Calculations on Ba2CaMgCd2P2As2 [Cm, No. 8] with hybrid DFT (HSE06) (remark: doubtful: it includes the strain energy of another functional's geometry) yield an energy of mixing from BaCaCdPAs and BaMgCdPAs in the Cmc21 structure of -1.682 meV/atom.